First-principles data

| Compound | Case | Method | Remark | Result |
|---|---|---|---|---|
| zincblende AlN with 12.5% Ge and 4.17% charge-compensating vacancies on the cation sublattice | fully relaxed, single Al<sub>40</sub>Ge<sub>6</sub>N<sub>48</sub> SQS | r2SCAN+rVV10 | not checked against measurements | cell length a 4.376 Å |
| wurtzite-structure GaN with 8.33% of its cation sites occupied by B | film orientation (0001), +2% biaxial strain, single quasi-random Ga<sub>44</sub>B<sub>4</sub>N<sub>48</sub> supercell, mono-domain | DFT (LDA) | not checked against measurements | elastic modulus C11 347 GPa; elastic modulus C12 110 GPa; elastic modulus C13 96 GPa; elastic modulus C33 387 GPa; elastic modulus C44 105 GPa |